Computed values

Zr4GaPN2 in P-6m2, No. 187, O substitutional on N (O_N), 1/8 substitution by HSEsol -> density of states within about 0.4 eV of the Fermi level 0.262 states/eV per atom
HfPdAgAl(110) slab in F-43m, No. 216, film 11.4 angstroms in thickness by r2SCAN -> calculated band gap 0.00 eV
Ba3Sr2Ca in Pm, No. 6 by HSE06 -> density of states within about 0.4 eV of the Fermi level 1.337 states/eV per atom, shear modulus (Hill average) 5.58 GPa, Young's modulus (Hill average) 14.06 GPa, highest zone-centre vibration of the computed cell 96.85 cm⁻¹, energy of mixing from Ba5Ca and Sr5Ca in the P-62m structure 1.081 meV/atom, Poisson's ratio (Hill average) 0.259
Ti3Ag2 in I4/mmm, No. 139, neutral antisite Ti on the Ag sublattice (Ti_Ag), 25-atom supercell, Ag-rich conditions by mBEEF (remark: doubtful: it includes the strain energy of another functional's geometry) -> formation energy 0.89 eV